DFT results

[r2SCAN on r2SCAN+rVV10 geometries] hydroxylated (1̄11) surface of monoclinic HfO₂ with 2.3 terminal and 2.3 bridging OH groups per nm², O atom (in C3H9HfO3; bonded to C and Hf) of the adsorbed product of the step O-H* + Hf(OMe)4 → O-Hf(OMe)3* + MeOH, adsorption density 0.76 nm⁻² (remark: the product may have lower forms): atoms-in-molecules (AIM) charge on O in the ground state = -1.25 e, final-state partial charge on O from Bader analysis, including the charge of the core hole = -0.70 e, ΔN_Bader of the adsorbate (core-hole state minus ground state, overestimates charge transfer) = 0.23